## C2F4 (P2_1/c), under 6 GPa pressure
DD-PBE0 results
calculated band gap: 9.67 eV

## Nb5B6 (Cmmm), +1.5% uniaxial strain along [010]
PBEsol results
calculated band gap: 0.00 eV

## CSe2 (Pbcn)
LDA results
calculated band gap: 2.25 eV

## HfPdNiGa (F-43m), in the unit cell of TiPdNiGa
PBEsol results
calculated band gap: 0.00 eV

## In2Ge (Fm-3m)
r2SCAN results
calculated band gap: 0.00 eV

## InGaAlS3 (Cm)
optB88-vdW results
calculated band gap: 1.55 eV

## B4NP2As (P3m1)
r2SCAN results
calculated band gap: 0.23 eV

## Y2SiGe (Amm2)
r2SCAN results
calculated band gap: 0.00 eV

## MgSnF6 (R-3), under 10 GPa pressure
GW (G₀W₀@r2SCAN) results
calculated band gap: 9.97 eV

## Ga4Al3N3As4 (Imm2)
GW (G₀W₀@r2SCAN) results
calculated band gap: 0.78 eV

## galena (PbS) (Fm-3m)
GW (G₀W₀@PBE) results
calculated band gap: 0.76 eV
expt.: band gap = 0.4 eV (bulk)

## Co6Sn5Al (Cmmm), magnetic moments reversed on every other (001) plane
r2SCAN+rVV10 results
calculated band gap: 0.00 eV

## NbW2Co4 (I4mm), in the unit cell of NbW2Mo4
LDA results
calculated band gap: 0.00 eV

## Y4ScP5 (I4/m)
PBEsol results
calculated band gap: 0.00 eV

## Pd5NiGe4 (Pm), uniaxial strain ε = -1.5% along [100]
HSE06 results
calculated band gap: 0.00 eV

## KLuTe2 (R-3m), in the unit cell of KGdTe2
HSE06 results
calculated band gap: 2.19 eV

## RbCN5O2 (Cc)
LDA results
calculated band gap: 2.74 eV

## ScAgSe2 (P3m1)
PBEsol results
calculated band gap: 0.97 eV

## Ru3RhCo6 (P3m1), uniaxial strain ε = +3% along [1-100]
HSEsol results
calculated band gap: 0.00 eV

## LiTaSe3 (R3c)
HSE06 results
calculated band gap: 1.38 eV

## Mn3Ga2Si (Cmmm)
PBEsol results
calculated band gap: 0.00 eV

## C10H8BrN3O2 (P2_1/m), (001)-plane biaxial strain: -1%
HSE06+D3(BJ) results
calculated band gap: 3.30 eV

## W2V2S5Te3 (Pm), (100)-plane biaxial strain: -2.25%
PBEsol+DMFT results
calculated band gap: 0.00 eV

## K2Li4SbAs (Pmm2), (001)-plane biaxial strain: +2.25%
PBEsol+D3(BJ) results
calculated band gap: 1.02 eV